| Compound | Space group | System | Method | Remark | Result |
|---|---|---|---|---|---|
| monoclinic HfO2 | P21/c | Ni on Hf's site, charge -2, spin 1, about C1 symmetry, nucleus: O with 2 Hf at 2.00 to 2.06 Å and 1 Ni at 2.09 Å, 2.09 Å from the atom with the most spin | PBEsol on HSE06 geometries | - | isotropic hyperfine parameter a for ¹⁷O -23.2 MHz; anisotropic part b of the ¹⁷O hyperfine interaction (A∥ = a<sub>iso</sub> + 2b) -5.35 MHz; ¹⁷O quadrupolar coupling constant C<sub>Q</sub> -2.20 MHz; atomic spin population (Voronoi partitioning) 0.061 electrons |
| 2H-molybdenum(IV) telluride | P6<sub>3</sub>/mmc, #194 | Cl<sub>i</sub> | HSE | - | nearest-neighbor Cl-Te distance (charge state +1) 2.31 Å; nearest-neighbor Cl-Te distance (charge state -1) 2.90 Å |
| antiparallel bilayer of HfSe2 with its upper layer shifted 1/6 of the cell's long diagonal from AbC CbA stacking | - | at -4% biaxial strain, sites lettered from the bottom, anions in capitals, AbC AcB is at 1/3 | r2SCAN+rVV10 | not checked against measurements | E − E(AbC AcB) 39.78 meV per unit cell; interlayer separation measured between the facing planes of atoms 3.461 Å; out-of-plane potential difference (top minus bottom, in vacuum) 17.5 mV |
| Ruddlesden-Popper Sr3Ti2O7 with 1 Ca for Sr in 2 formula units | - | stress-free, space group P1 | r2SCAN+rVV10 | not checked against measurements | calculated electronic band gap 2.39 eV |
| two-atom system of uncharged K and Ti in free space | - | lowest electronic state obtained, classical binary collision, repulsive part of the potential only, energy in the centre-of-mass frame | scalar-relativistic LDA | not checked against measurements | transport cross section at 100 eV 3.38 Å²; transport cross section at 300 eV 1.93 Å²; transport cross section at 1000 eV 0.950 Å²; transport cross section at 3000 eV 0.432 Å² |
| surface reaction SiH<sub>2</sub>Cl<sub>2</sub>* → SiH<sub>2</sub>Cl* + Cl* on the silicon-terminated (111) face of C54-phase TiSi<sub>2</sub> at an initial N(CH<sub>3</sub>)<sub>2</sub> coverage of 3.7 per nm² | - | surface cell area 1.36 nm² | optB88-vdW//rev-vdW-DF2 | not checked against measurements; an adsorbed state may be short-lived; it may split as it lands; the layer rearranges into a higher form than its reference, and a lower one may exist | reaction energy relative to isolated adsorbed species, without coadsorbate interactions -0.10 eV |
| fluorinated β-Ga2O3(010), with 2.9 terminal F and 8.7 bridging F per nm² | - | band of the antisymmetric Ga-F stretch of F bonded to two Ga (mixed with the skeletal bend at Ga bonded to two F and three O; 4 modes per cell), cell area 1.4 nm² | rev-vdW-DF2 | not checked against measurements | integrated IR absorption intensity per cell, polarised along the surface normal 55 km/mol |
| N on O's site in amorphous In-Ga-Zn oxide (In:Ga:Zn = 3:2:1) | - | at an O site originally bonded to Ga at 1.89 Å, Zn at 1.94 Å, In at 2.18 Å, In at 2.49 Å, Fermi level at the conduction band minimum, against ½N2 and ½O2 | HSE06 (relaxed in HSE06) | a learned potential made the glass; not checked against measurements, and a related check on crystals missed; one site in one model | energy required to form the defect in charge state +1 5.78 eV; energy required to form the defect in charge state 0 4.78 eV; energy required to form the defect in charge state -1 3.79 eV |
| charge-compensated Al-doped tetragonal HfO<sub>2</sub> (P42/nmc) with Al on 6.25% of cation sites and vacancies on 1.56% of O sites | - | in-plane cell vectors of the polar phase's (111) plane scaled by -1% biaxial strain, own orientation of lowest energy, one special quasi-random Hf<sub>30</sub>Al<sub>2</sub>O<sub>63</sub> cell | GGA-PBEsol | the same calculation in r2SCAN+rVV10 missed its lab check; the tetragonal cell is distorted, and is tetragonal only on average | total energy relative to the ferroelectric orthorhombic (Pca2_1) film 12.6 meV per formula unit |
| gas-phase reaction Sb(OEt)3 + NH3 → Sb(NH2)(OEt)2 + EtOH | - | - | CCSD(T)//PBE0-D3(BJ) | not checked against measurements | reaction enthalpy ΔH<sub>r</sub> at T = 298 K 35.6 kJ/mol |
| second intermediate in the aqueous cleavage of the Si-Si bond of SiH-Si at a corner of a ten-atom cage cut from silicon and capped with H, as on a (111) face (a cluster model of silicon) by F⁻ | - | 3 further explicit waters, etchant at 1 mol/L, associative path; at this point: with the bond broken and a new group on the center | ωB97M-V/SMD//B3LYP-D4 | - | Si-Si Wiberg bond order (bond to the leaving group) 0.05; intrinsic atomic orbital partial charge on the central silicon atom 0.71 e; partial charge on the leaving silicon from intrinsic atomic orbital analysis -0.26 e; Si-F Wiberg bond order (new bond) 0.55 |
| the gas-phase reaction TeI → Te + I | - | - | a collision-limit estimate on PBE0-D3(BJ) | not checked against measurements; spin-orbit coupling is treated only roughly | common logarithm of an upper bound on the high-pressure-limit rate constant in s⁻¹ at 200 °C -6.4; common logarithm of an upper bound on the high-pressure-limit rate constant in s⁻¹ at 300 °C -2.8; common logarithm of an upper bound on the high-pressure-limit rate constant in s⁻¹ at 400 °C -0.3 |
| otherwise clean Si(001)-2×1, with one Sb atom just under the site | - | reaction H* + H* → H2(g) (recombinative desorption) at the two atoms of one dimer (Si-H and Si-H), 2.36 nm² cell | r2SCAN+rVV10 | not checked against measurements | ΔE to the non-interacting products (reaction energy) 2.13 eV; reaction energy with products still adsorbed 2.07 eV; desorption energy of the gaseous product 0.06 eV |
| amorphous CaMgSi<sub>2</sub>O<sub>6</sub> with one added Al atom | - | in the +3 charge state, mean over the most stable site of each cell | r²SCAN | a learned potential made the glass | Bader partial charge of aluminum 2.59 e; net spin moment 0 μB |
| two-atom system of uncharged Ti and Sb in free space | - | lowest-energy electronic solution found, vs. two non-interacting atoms | scalar-relativistic ωB97M-V | not checked against measurements | interaction energy ΔE<sub>int</sub> at 1.2 Å 75.75 eV; interaction energy ΔE<sub>int</sub> at 1.3 Å 50.23 eV; interaction energy ΔE<sub>int</sub> at 1.4 Å 33.56 eV; interaction energy ΔE<sub>int</sub> at 1.5 Å 22.46 eV; interaction energy ΔE<sub>int</sub> at 1.6 Å 14.61 eV; interaction energy ΔE<sub>int</sub> at 1.8 Å 5.573 eV |
| an isolated pair of neutral Ru and Pt atoms | - | lowest electronic state found, classical scattering by the repulsive part of the potential, Pt striking Ru at rest, by laboratory energy | scalar-relativistic r2SCAN | not checked against measurements | cross-section for nuclear stopping at an energy of 293 eV 655 eV Å²; cross-section for nuclear stopping at an energy of 879 eV 1330 eV Å²; cross-section for nuclear stopping at an energy of 2930 eV 2660 eV Å²; cross-section for nuclear stopping at an energy of 8791 eV 4510 eV Å² |